Calculated properties

| formula | space group | system | functional | remark | result | lab value |
|---|---|---|---|---|---|---|
| Sr2CuAuP2 | P-6m2 | 197Au Mössbauer spectrum | DFT-r2SCAN | - | quadrupole splitting (Au) 6.51 mm/s; field gradient Vzz (Au) 61.4 ×10²¹ V/m²; field gradient's asymmetry (Au) 0.00 | - |
| Ir$_{4}$TaLa$_{2}$Ge$_{3}$ | P$\bar{4}$m2 | - | DFT-r2SCAN | - | field gradient's asymmetry (La) 0.09 | - |
| AlCoY$_{3}$S$_{7}$ | P6$_{3}$ | - | DFT-HSE06 | - | theoretical least direct gap 2.51 eV | - |
| Cu$_{5}$PtPd$_{2}$ | I4/mmm | - | DFT-r2SCAN | - | field gradient Vzz (Pd) 0.69 ×10²¹ V/m²; quadrupole coupling size (Pd) 11.0 MHz; highest NQR line (Pd) 3.29 MHz; field gradient Vzz (Pt) -0.56 ×10²¹ V/m²; field gradient's asymmetry (Pt) 0.00 | - |
| rhombohedral Sb | R-3m | - | revTPSS | - | theoretical band gap 0.00 eV | Sb (amorphous): band gap = 0.1 eV |
| V$_{3}$AlO$_{9}$ | C2/c | Mo atom occupying a vanadium lattice site (Mo$_\text{V}$), site 8f at 0.12 0.1 0.18, in the growth that favours it most | r²SCAN with HSE06 band edges | - | formation energy with Fermi level at valence band top (charge +1) -2.07 eV; formation energy with Fermi level at valence band top (charge 0) 1.00 eV | - |
| MnSrAsO$_{6}$ | P312 | - | DFT-HSE06 | - | sizes of the largest moments within atomic spheres (Mn) 2.56 μB; sizes of the largest moments within atomic spheres (O) 0.17 μB | - |
| AuSr$_{2}$Ba$_{3}$ | Immm | - | DFT-r2SCAN | - | net moment 0.00 μB/atom | - |
| Na$_{2}$C$_{6}$O$_{4}$Br$_{2}$·4H$_{2}$O | P$\bar{1}$ | - | r²SCAN with spin–orbit coupling | - | undoped conductivity over relaxation time (900 K) 0.00058 ×10¹⁸ per Ω m s | - |
| In$_{3}$Au$_{2}$La$_{2}$ | C2/m | - | DFT-r2SCAN | - | field gradient Vzz (Au) 7.07 ×10²¹ V/m²; field gradient's asymmetry (Au) 0.14 | - |
| La4FeSb2S10 | Pbcm | on the r2SCAN structure | r²SCAN+DMFT on the frontier bands at 600 K, paramagnetic | - | theoretical band gap 0.50 eV | La4FeSb2S10 (phase not stated): optical gap = 1.0 eV |
| CaSr$_{3}$Sb$_{2}$S | Immm | - | r²SCAN+rVV10 and r²SCAN | - | hole polaron mass 1.0 m_e | - |
| MnNiPdAl | I-4m2 | - | r²SCAN with spin–orbit coupling | - | orbital moments (spins along c, Mn) 0.017 μB; orbital moments (spins along a, Mn) 0.014 μB; orbital moments (spins along a, Pd) 0.015 μB | - |
| ZnCu$_{2}$SiTeSe$_{3}$ | Cm | - | DFT-r2SCAN | - | rms displacement along one axis at 0 K (Cu) 0.053 Å; rms displacement along one axis at 0 K (Zn) 0.050 Å; rms displacement along one axis at 0 K (Si) 0.049 Å; rms displacement along one axis at 0 K (Te) 0.038 Å; rms displacement along one axis at 0 K (Se) 0.042 Å | - |
| trirutile zinc tantalate | - | Co atom occupying a Zn lattice site (Co$_\text{Zn}$), in the growth that favours it most | r²SCAN with HSE06 band edges | further charges may be stable | formation energy with Fermi level at valence band top (charge 0) 0.00 eV | - |
| silver tantalate (AgTaO$_{3}$) | R$\bar{3}$c | W atom occupying a Ta lattice site (W$_\text{Ta}$) | r²SCAN with HSE06 band edges | further charges may be stable | zero phonon line (hole capture at charge 0) 3.01 eV; relaxation energy (hole capture at charge 0) 0.74 eV; mean phonon energy (hole capture at charge 0) 88 meV; lower bound on the Huang Rhys factor (hole capture at charge 0) 8.4; classical barrier to nonradiative capture (hole capture at charge 0) 1.74 eV; emission peak if radiative (hole capture at charge 0) 2.27 eV | - |